Calculated properties

We ran rev-vdW-DF2 on an atomic F overlayer on the mixed Co–Si-terminated (110) facet of CoSi2 (9.9 fluorine atoms per square nanometer) (remark: this method missed its lab check on pure metals; the layer reconstructs the surface, and other reconstructions may be lower; metastable, as a structure with a displaced host atom lies lower) and found that its mean adsorption energy per adsorbed F atom with respect to gaseous HF minus 0.5 H2, negative = exothermic is -1.04 eV.
We ran ωB97M-V//ωB97X-D3(BJ) on gaseous ZrH(iPr)3 (name: hydridotriisopropylzirconium) and found that its weight of C-centered 2p orbitals in the vertical-ionization hole orbital is 61 %, its weight of H-centered 1s orbitals in the vertical-ionization hole orbital is 16 %, its weight of Zr-centered 4d orbitals in the vertical-ionization hole orbital is 14 %, its weight of Zr-centered 5s orbitals in the vertical-ionization hole orbital is 5 % and its root-mean-square radius of the orbital emptied on vertical ionisation is 2.0 Å.
When gas-phase ligand exchange between TiHI3 and SiH4 to form TiH2I2 and SiH3I is calculated with ωB97M-V//ωB97X-D3(BJ) (remark: not checked against measurements; the saddle lies below the separated products), the Δ‡H at 298 K (singlet PES, referenced to separated reactants) is 74.2 kJ mol⁻¹.
We ran PBEsol on HSE06 geometries on the complex formed by a native O interstitial and Ti on the Hf site in polar orthorhombic HfO2 (Pca21, #29) (charge +1, spin 1/2, about C1 symmetry, nucleus: O with 1 Ti at 2.04 Å and 2 Hf at 2.04 to 2.17 Å, 2.43 Å from the atom with the most spin) (remark: this charge is never the stable one; the electron may be partly the host's own) and found that its a_iso(¹⁷O) is -2.31 MHz, its axial component of the ¹⁷O hyperfine tensor, (A∥ − A_iso)/2 is -7.57 MHz and its integrated spin magnetization in the atom's Voronoi volume is 0.048 electrons.